Formula & Space group & Theory & Conduction-band effective mass [m_e] \\
\hline
LiY$_{2}$NbO$_{6}$ & P2$_{1}$/c, #14 & r2SCAN & 1.40 \\
LiBiGe$_{3}$Te$_{5}$ & R3m, #160 & r²SCAN+rVV10 & 0.39 \\
Tl$_{2}$LaPrS$_{4}$ & P2/m, #10 & r²SCAN+rVV10 & 1.20 \\
Rb$_{3}$Sc$_{2}$PuSe$_{6}$ & C2/m, #12 & r²SCAN+rVV10 & 11.00 \\
LiUCl$_{4}$ & I4$_{1}$/a, #88 & r²SCAN+U & 26.00 \\
Rb$_{2}$LiFeCl$_{6}$ & Fm$\bar{3}$m, #225 & r²SCAN+U & 11.00 \\
Rb3BiNp2Se6 & C2/m & r²SCAN+rVV10 & 4.30 \\
C$_{4}$H$_{4}$O$_{2}$N$_{2}$ & P2$_{1}$/c, #14 & r²SCAN+rVV10 & 2.40 \\
C$_{7}$H$_{4}$O$_{2}$ClF & P$\bar{1}$, #2 & r²SCAN+rVV10 & 5.20 \\
TiV$_{3}$O$_{8}$ & P1, #1 & r²SCAN+U & 3.50 \\
Li$_{4}$AlCrO$_{6}$ & C2, #5 & r²SCAN+U & 7.70 \\
Fe2MgGdO6 & P1 & r²SCAN+U & 1.20 \\
CaGeF$_{6}$ & Fm$\bar{3}$m, #225 & r2SCAN & 0.69 \\
Ba2OF2 & P42/mcm & r2SCAN & 0.65 \\
Mg2Al3VS8 & R-3m & r2SCAN & 4.30 \\
Li$_{2}$NpBr$_{6}$ & P$\bar{3}$1c, #163 & r²SCAN+rVV10 & 34.00 \\
AgScNpSe$_{4}$ & Imma, #74 & r²SCAN+rVV10 & 13.00 \\
C12H13NO4S & P-1 & r²SCAN+rVV10 & 4.20 \\
La$_{10}$Bi$_{8}$O$_{27}$ & P1, #1 & r2SCAN & 1.20 \\
CdZn$_{4}$Te$_{5}$ & P3m1, #156 & r²SCAN+rVV10 & 0.13 \\
Rb$_{2}$PaMoO$_{6}$ & I4/mmm, #139 & r2SCAN & 1.50 \\
Ba$_{2}$AuP & Fm$\bar{3}$m, #225 & r²SCAN+rVV10 & 0.18 \\
GaCsSb2 & C2/c & r²SCAN+rVV10 & 0.43 \\
Sm$_{2}$Sn$_{2}$O$_{7}$ & Fd$\bar{3}$m, #227 & r2SCAN & 0.36 \\
SrUTaO$_{6}$ & P$\bar{3}$1c, #163 & r²SCAN+U & 11.00 \\
RbRa$_{2}$BiO$_{5}$ & Immm, #71 & r2SCAN & 0.59 \\
KAlSnS$_{4}$ & I$\bar{4}$, #82 & r²SCAN+rVV10 & 0.88 \\
K2Ni(C4O2S2)2·2H2O & P21/c & r²SCAN+rVV10 & 15.00 \\
AgCuGa$_{2}$O$_{4}$ & P$\bar{6}$m2, #187 & r2SCAN & 0.49 \\
Rb3CePu2S6 & C2/m & r²SCAN+rVV10 & 15.00 \\
CaAgCrF$_{6}$ & P$\bar{3}$1c, #163 & r²SCAN+U & 3.20 \\
Ag$_{9}$BS$_{6}$ & P1, #1 & r2SCAN & 0.18 \\